Simulation summary

CaFe2Sb2(PO4)5(SO4) (space group P1) | r2SCAN+U | compression modulus: 64 GPa
BaLa4Si3 (space group I4/mcm) | r²SCAN | compression modulus: 50 GPa
Sc6Se5 (space group C2/m) | r²SCAN | compression modulus: 78 GPa
Hf2Zr2C3Bi2 (space group P-3m1) | GGA-PBEsol | compression modulus: 76 GPa
FeVSi2O6 (space group P2_1/c) | r2SCAN+U | compression modulus: 109 GPa
Bi3NiGe2Sb3O18 (space group P321) | r²SCAN | compression modulus: 157 GPa
ZnAlON (space group P4_1) | r²SCAN | compression modulus: 151 GPa
HgBe2Te3 (space group I-4m2) | r2SCAN+rVV10 | compression modulus: 54 GPa